amorphous form of InGaZnO4, O atom (bonded to 1 In, 1 Ga and 2 Zn; 2.77 Å from the defect) at an O vacancy holding one H (charge +1; as H on metal; the missing O was bonded to 1 In, 1 Ga and 2 Zn; nearest metals Ga at 1.9 Å, In at 2.3 Å, Zn at 2.6 Å, Zn at 3.1 Å and In at 3.6 Å) by LAK on r²SCAN geometries (remark: such values missed their lab check; a learned potential made the glass; includes a lasting rearrangement of the glass) -> ¹⁷O quadrupolar coupling constant C_Q -2.55 MHz
amorphous indium gallium zinc oxide with an atomic ratio of In:Ga:Zn = 3:2:1, O atom (neighbours Ga at 1.82 Å (which has 4 O), In at 2.04 Å (4 O), In at 2.18 Å (5 O); 2.54 Å from the defect) at an O vacancy holding one H (charge +1; as H on metal; the missing O was bonded to 3 In and 1 Ga; nearest metals In at 1.9 Å, In at 2.2 Å, In at 2.6 Å, Ga at 2.7 Å and In at 3.8 Å) by DFT-r2SCAN (remark: such values missed their lab check; a learned potential made the glass) -> ¹⁷O quadrupolar coupling constant C_Q 5.80 MHz, EFG tensor asymmetry 0.45
amorphous indium gallium zinc oxide with an atomic ratio of In:Ga:Zn = 2:2:1, O atom (bonded to 1 In, 1 Ga and 2 Zn; 3.51 Å from the defect) at interstitial H (charge -1; as H on metal; nearest metals Ga at 1.6 Å, Ga at 2.4 Å, Zn at 2.5 Å, Zn at 3.0 Å and In at 3.5 Å) by HSE06 on r²SCAN geometries (remark: such values missed their lab check; a learned potential made the glass; usually not the lowest form at this charge; includes a lasting rearrangement of the glass) -> ¹⁷O quadrupolar coupling constant C_Q 2.23 MHz
amorphous indium gallium oxide with an atomic In:Ga ratio of 1:5, O atom (bonded to 2 In and 1 Ga; 3.69 Å from the defect) at an O vacancy (charge +2; the missing O was bonded to 1 In and 3 Ga; nearest metals In at 2.0 Å, Ga at 2.2 Å, Ga at 2.4 Å, Ga at 2.8 Å and Ga at 3.3 Å) by DFT-r2SCAN (remark: such values missed their lab check; a learned potential made the glass; includes a lasting rearrangement of the glass) -> ¹⁷O quadrupolar coupling constant C_Q 4.02 MHz, EFG tensor asymmetry 0.52
amorphous In-Ga-Zn oxide (In:Ga:Zn = 3:1:2), O atom (neighbours Ga at 1.87 Å (which has 4 O), In at 2.17 Å (5 O), In at 2.21 Å (6 O); 2.96 Å from the defect) at an O vacancy (charge 0; the missing O was bonded to 1 In, 1 Ga and 2 Zn; nearest metals Ga at 1.7 Å, Zn at 1.8 Å, Zn at 1.9 Å, In at 2.6 Å and Ga at 3.3 Å) by LAK on r²SCAN geometries (remark: such values missed their lab check; a learned potential made the glass) -> ¹⁷O quadrupolar coupling constant C_Q 3.61 MHz, EFG tensor asymmetry 0.39
amorphous Ga-Zn oxide (Ga:Zn = 1:5), O atom (bonded to 1 Ga and 2 Zn at 1.79 to 1.91 Å), defect-free, quenched sample 1 by HSE06 on r²SCAN geometries (remark: such values missed their lab check; a learned potential made the glass) -> ¹⁷O quadrupolar coupling constant C_Q 3.76 MHz
amorphous indium gallium zinc oxide with an atomic ratio of In:Ga:Zn = 1:3:6, O atom (bonded to 1 In, 1 Ga and 2 Zn; 2.99 Å from the defect) at an O vacancy holding two H (charge +2; as one H on metal and a hydroxyl; the missing O was bonded to 1 In, 1 Ga and 2 Zn; nearest metals Ga at 1.9 Å, Zn at 2.0 Å, Zn at 2.2 Å, In at 3.1 Å and Ga at 3.5 Å) by HSE06 on r²SCAN geometries (remark: such values missed their lab check; a learned potential made the glass) -> ¹⁷O quadrupolar coupling constant C_Q -2.28 MHz
amorphous In-Ga oxide (In:Ga = 1:1), O atom (bonded to 1 In and 2 Ga; 2.39 Å from the defect) at interstitial H (charge -1; as H on metal; nearest metals In at 1.8 Å, Ga at 2.1 Å, In at 2.3 Å, Ga at 3.3 Å and In at 3.4 Å) by DFT-r2SCAN (remark: such values missed their lab check; a learned potential made the glass; usually not the lowest form at this charge) -> ¹⁷O quadrupolar coupling constant C_Q 5.47 MHz, EFG tensor asymmetry 0.45
amorphous indium zinc oxide with an atomic In:Zn ratio of 5:1, O atom (bonded to 2 In and 1 Zn at 1.92 to 2.07 Å), sample 1, generated by quenching, no defect introduced by r²SCAN with semicore states (remark: such values missed their lab check; a learned potential made the glass; the sign means little, as η is near 1) -> ¹⁷O quadrupolar coupling constant C_Q 4.62 MHz
amorphous In-Ga-Zn oxide (In:Ga:Zn = 4:2:3), O atom (bonded to 1 Ga and 2 Zn; 3.81 Å from the defect) at an O vacancy (charge +2; the missing O was bonded to 1 Ga and 2 Zn; nearest metals Zn at 2.0 Å, Ga at 2.1 Å, Zn at 2.3 Å, In at 3.5 Å and Ga at 3.6 Å) by DFT-r2SCAN (remark: such values missed their lab check; a learned potential made the glass; the sign means little, as η is near 1) -> ¹⁷O quadrupolar coupling constant C_Q 2.86 MHz, EFG tensor asymmetry 0.95
amorphous indium gallium zinc oxide with an atomic ratio of In:Ga:Zn = 1:1:2, O atom (bonded to 3 In and 1 Zn; 3.59 Å from the defect) at interstitial H (charge +1; as a hydroxyl; nearest metals Ga at 2.3 Å, Zn at 2.4 Å, Ga at 2.7 Å, Zn at 2.9 Å and Ga at 3.6 Å) by DFT-r2SCAN (remark: such values missed their lab check; a learned potential made the glass) -> ¹⁷O quadrupolar coupling constant C_Q 3.09 MHz, EFG tensor asymmetry 0.72
amorphous In-Ga-Zn oxide (In:Ga:Zn = 2:1:3), O atom (neighbours Ga at 1.87 Å (which has 4 O), Zn at 1.91 Å (5 O), Zn at 2.15 Å (3 O), In at 2.37 Å (5 O); 3.12 Å from the defect) at an O vacancy holding one H (charge -1; as H on metal; the missing O was bonded to 2 In, 1 Ga and 1 Zn; nearest metals In at 2.1 Å, Zn at 2.1 Å, Ga at 2.1 Å, In at 2.2 Å and Zn at 3.3 Å) by LAK on r²SCAN geometries (remark: such values missed their lab check; a learned potential made the glass; metals trap two of the electrons, and in HSE06 such forms are almost never as stable as charge +1; includes a lasting rearrangement of the glass) -> ¹⁷O quadrupolar coupling constant C_Q 2.44 MHz, EFG tensor asymmetry 0.10
amorphous In-Ga-Zn oxide (In:Ga:Zn = 5:1:3), O atom (bonded to 2 In and 2 Zn at 1.99 to 2.23 Å) (the higher in coupling of 2 such), defect-free, quenched sample 4 by r²SCAN with semicore states (remark: such values missed their lab check; a learned potential made the glass) -> ¹⁷O quadrupolar coupling constant C_Q 2.93 MHz
amorphous In-Ga-Zn oxide (In:Ga:Zn = 1:3:2), O atom (bonded to 2 Ga and 2 Zn at 1.87 to 2.11 Å), defect-free, quenched sample 5 by r²SCAN with semicore states (remark: such values missed their lab check; a learned potential made the glass) -> ¹⁷O quadrupolar coupling constant C_Q -2.75 MHz
amorphous indium zinc oxide with an atomic In:Zn ratio of 1:3, O atom (bonded to 2 In and 2 Zn; 3.14 Å from the defect) at interstitial H (charge -1; as H on metal; nearest metals Zn at 1.6 Å, Zn at 1.9 Å, In at 2.7 Å, Zn at 2.9 Å and Zn at 2.9 Å) by HSE06 on r²SCAN geometries (remark: such values missed their lab check; a learned potential made the glass; usually not the lowest form at this charge; includes a lasting rearrangement of the glass) -> ¹⁷O quadrupolar coupling constant C_Q 4.50 MHz
amorphous indium gallium zinc oxide with an atomic ratio of In:Ga:Zn = 4:1:1, O atom (bonded to 4 In; 3.62 Å from the defect) at an O vacancy (charge 0; the missing O was bonded to 4 In; nearest metals In at 1.6 Å, In at 2.0 Å, In at 2.2 Å, In at 2.6 Å and Ga at 3.7 Å) by DFT-r2SCAN (remark: such values missed their lab check; a learned potential made the glass; it may ionize in a larger cell; the sign means little, as η is near 1) -> ¹⁷O quadrupolar coupling constant C_Q -0.93 MHz, EFG tensor asymmetry 0.98
amorphous gallium zinc oxide with an atomic Ga:Zn ratio of 1:2, O atom (bonded to 1 Ga and 3 Zn; 3.27 Å from the defect) at an O vacancy (charge 0; the missing O was bonded to 4 Zn; nearest metals Zn at 1.5 Å, Zn at 1.5 Å, Zn at 1.8 Å, Ga at 2.9 Å and Zn at 3.0 Å) by HSE06 on r²SCAN geometries (remark: such values missed their lab check; a learned potential made the glass; the sign means little, as η is near 1) -> ¹⁷O quadrupolar coupling constant C_Q 3.38 MHz
amorphous indium gallium zinc oxide with an atomic ratio of In:Ga:Zn = 2:1:1, O atom (bonded to 1 In, 1 Ga and 1 Zn; 3.88 Å from the defect) at interstitial H (charge -1; as a hydroxyl; nearest metals In at 2.5 Å, In at 2.7 Å, Zn at 2.7 Å, In at 2.8 Å and Ga at 3.0 Å) by HSE06 on r²SCAN geometries (remark: such values missed their lab check; a learned potential made the glass; metals trap two of the electrons, and in HSE06 such forms are almost never as stable as charge +1; includes a lasting rearrangement of the glass) -> ¹⁷O quadrupolar coupling constant C_Q 5.74 MHz
amorphous In-Ga oxide (In:Ga = 3:1), O atom (bonded to 3 In; 2.87 Å from the defect) at interstitial H (charge +1; as a hydroxyl; nearest metals In at 2.5 Å, In at 2.7 Å, In at 2.7 Å, In at 2.9 Å and In at 3.0 Å) by HSE06 on r²SCAN geometries (remark: such values missed their lab check; a learned potential made the glass; includes a lasting rearrangement of the glass) -> ¹⁷O quadrupolar coupling constant C_Q 5.90 MHz
amorphous indium zinc oxide with an atomic In:Zn ratio of 1:2, O atom (bonded to 2 In and 2 Zn; 3.62 Å from the defect) at an O vacancy (charge 0; the missing O was bonded to 1 In and 3 Zn; nearest metals In at 1.3 Å, Zn at 1.7 Å, Zn at 2.4 Å, Zn at 2.6 Å and Zn at 3.5 Å) by LAK on r²SCAN geometries (remark: such values missed their lab check; a learned potential made the glass) -> ¹⁷O quadrupolar coupling constant C_Q -2.03 MHz
amorphous gallium zinc oxide with an atomic Ga:Zn ratio of 1:1, O atom (bonded to 1 Ga and 2 Zn; 3.09 Å from the defect) at interstitial H (charge -1; as H on metal; nearest metals Zn at 1.7 Å, Zn at 1.9 Å, Ga at 2.4 Å, Ga at 3.2 Å and Zn at 3.3 Å) by DFT-r2SCAN (remark: such values missed their lab check; a learned potential made the glass; usually not the lowest form at this charge) -> ¹⁷O quadrupolar coupling constant C_Q -3.24 MHz, EFG tensor asymmetry 0.88